Calculated properties

With DFT-HSE06, we obtain for orthorhombic MgCd<sub>3</sub>S<sub>2</sub>Se<sub>2</sub> [Fmm2] a computed energy gap of 2.24 eV.
With evGW0@r²SCAN, we obtain for trigonal SrInSnH [P3m1] a computed energy gap of 0.88 eV.